Computed values

| crystal | symmetry | case | method | remark | result |
|---|---|---|---|---|---|
| rutile GeO2 | P42/mnm | F on O's site next to a vacancy of O, charge 0, spin 1/2, about C2v symmetry, nucleus: O with 3 Ge at 1.87 to 1.98 Å, 1.98 Å from the atom with the most spin, mean of 2 alike | r²SCAN on HSE06 geometries | - | ¹⁷O quadrupole coupling constant 8.05 MHz; spin density integrated over the atom's Voronoi cell 0.010 electrons |
| 4H-silicon carbide | - | Mg_{Si}–P_{Si}, lowest formation energy configuration for each q | DD-r²SCAN | not checked against measurements | lowest principal value of the elastic dipole tensor for q = +1, E_F = E_VBM (positive = expansive) 3.0 eV; intermediate principal double-force moment of the defect (elastic dipole, positive = expansive), charge +1, Fermi level at the top of the valence band 6.3 eV; highest principal component of the elastic dipole tensor, P_max (charge state +1, Fermi level at the valence band maximum, positive for expansion of the host) 11.4 eV |
| SiH3SiH2 adsorbed on Si-terminated Mo3Si(110) precovered with 17.7 F per nm² | - | slab area 1.35 × 10⁻¹⁴ cm² per cell | rev-vdW-DF2 | the surface itself rearranges; the layer rearranges into a higher form than its reference, and a lower one may exist; an adsorbed state may be short-lived | q_Bader(ads) 0.39 e; adsorption-induced work function change -0.25 eV; top harmonic vibrational frequency of the adsorbed species 2212 cm⁻¹ |
| initially clean monoclinic WO3(001) with 1.8 HCl per nm² adsorbed | - | periodic surface cell, 1.08 nm² in area | RPBE//r²SCAN+rVV10 | - | shift of the vacuum level from the unmodified surface, relative to the potential deep in the slab 0.05 eV |